* m-HfO2, Lu_Hf–Lu_Hf, net spin 1 μB at charge -1 and 0 μB at charge -2, in a metastable form at charge -2: HISS (remark: one charge is never the lowest (negative U); the pair isn't bound at some charges; the host also self-traps holes; from an extrapolated curve; such barriers missed their lab check, and real ones can be far lower) classical capture barrier from the configuration-coordinate curves (hole capture at charge -2) 0.01 eV
* m-ZrO2, Au_Zr, net spin 1 μB at charge 0 and 0 μB at charge -1: HSE06 (remark: one charge is never the lowest (negative U); the host also self-traps holes; from an extrapolated curve; such barriers missed their lab check, and real ones can be far lower) classical capture barrier from the configuration-coordinate curves (hole capture at charge -1) 0.00 eV, Marcus capture barrier (hole capture at charge -1) 0.01 eV